{"formula": "clean bixbyite In2O3(111) surface", "case": "surface In atom (bonded to 5 O, and to O of the adsorbate; 0.9 Å below the adsorbate-free surface's top heavy atom; one of 2 alike) beside reacted HCOOH (split into CHO2 (on In) and H (on O)), adsorbate coverage of 0.56 per nm²", "xc": "r2SCAN ΔSCF on r2SCAN+rVV10 geometries", "remark": "other products may be lower", "ΔBE(In 3d5/2) vs. the substrate peak [eV]": 0.20, "initial-state contribution to the In 3d5/2 core-level shift relative to the substrate peak [eV]": -0.02, "final-state (screening) contribution to the In 3d5/2 binding energy shift from the substrate line [eV]": 0.22}
{"formula": "F-43m GaSb containing 5.5×10²⁰ cm⁻³ of Be_Ga defects (3.12% of Ga sites)", "case": "ordered doping with neutral centers, lattice parameters constrained to undoped r2SCAN+rVV10 values, excluding spin-orbit coupling", "xc": "LAK on r2SCAN geometries", "remark": "not checked against measurements", "doped-to-undoped band velocity ratio at the Fermi surface, corrected for supercell band folding": 0.99, "unfolded spectral weight at the Fermi level [%]": 99, "Be band character at EF [%]": 0.6, "projected weight of the undoped band on the atom to be replaced, at the Fermi surface [%]": 0.8}
{"formula": "reaction of RuF5 with CH3OH to form Ru(CH3O)F4 and HF in the gas phase", "xc": "ωB97M-V//ωB97X-D3(BJ)", "Eckart tunnelling correction κ for the highest-energy TS at 100 °C": 1, "Eckart tunnelling correction κ for the highest-energy TS at 200 °C": 1, "Eckart tunnelling correction κ for the highest-energy TS at 300 °C": 1, "Eckart tunnelling correction κ for the highest-energy TS at 400 °C": 1}
{"formula": "Ni(tmeda)Cl2 adsorbed on Al-terminated Ni2Al3(10-11)", "case": "tmeda: tetramethylethylenediamine", "xc": "detailed balance with unit sticking on RPBE//rev-vdW-DF2", "remark": "the same calculation in rev-vdW-DF2 missed its lab check on binding energies; may be bound too weakly, as this method favours another spin", "log10 of the rate constant for desorption in s⁻¹ at 200 °C": -14.9, "log10 of the rate constant for desorption in s⁻¹ at 300 °C": -9.3, "log10 of the rate constant for desorption in s⁻¹ at 400 °C": -5.4}
{"formula": "4H-silicon carbide", "sg": "No. 186", "case": "C–F complex (C_Si–F_C), 4H polytype, charge +2, spin 1/2, on the hexagonal site of Si and the quasi-cubic site of C, about Cs symmetry, nucleus: C with 1 C at 1.56 Å and 3 Si at 1.92 to 1.94 Å, 1.56 Å from the atom with the most spin, mean of 2 alike", "xc": "DD-PBE0 on HSE06 geometries", "¹³C Fermi contact term a [MHz]": -19.2, "dipolar part of the ¹³C hyperfine interaction, (A∥ − A_iso)/2 [MHz]": 1.92, "atomic spin population (Voronoi partitioning) [electrons]": 0.019}
{"formula": "HF-induced Si–C bond scission in Si(OH)3–CH3 (low-k OSG cluster model) in water", "case": "no further explicit waters, etchant at 1 mol/L, associative path", "xc": "DLPNO-CCSD(T)/CBS//B3LYP-D4 plus ωB97M-V/SMD solvation", "remark": "this method missed its lab check", "Δ‡G at 25 °C (greatest increase from the reactants or any preceding local minimum) [kJ mol⁻¹]": 167.0, "base-10 logarithm of the per-bond Eyring rate in s⁻¹ at 25 °C and an etchant concentration of 1 mol L⁻¹": -16.5}
{"formula": "a shorted capacitor of tetragonal (P4mm) PbTiO3 (001) between Co-ended CoAl(001) electrodes", "case": "16 cation planes thick, ending in TiO2 below and PbO above, CsCl-type CoAl strained to fit the film, abrupt single-domain model, polarized away from the top interface, at the interface that the polarization points toward", "xc": "r2SCAN+rVV10", "remark": "not checked against measurements", "density of atomic contacts across the interface between film-side O and electrode-side Co [per nm²]": 13.3, "shortest contact distance between film O and electrode Co atoms [Å]": 1.91, "average O(film)–Co(electrode) bond length [Å]": 1.91, "density of atomic contacts across the interface between film-side Ti and electrode-side Co [per nm²]": 26.6, "shortest contact distance between film Ti and electrode Co atoms [Å]": 2.57, "average Ti(film)–Co(electrode) bond length [Å]": 2.57}
{"formula": "reaction RuCp2* → Ru(Cp)* + (Cp)* on Ru(10-15)", "xc": "harmonic transition-state theory on optB88-vdW//rev-vdW-DF2", "remark": "the same calculation in rev-vdW-DF2 missed its lab check on barriers; an adsorbate's ring lies on the surface, and has nearly left its metal; DFT didn't follow the whole path", "log10 of the backward rate constant in site⁻¹ s⁻¹ at 300 °C and unit coverages": -3.8}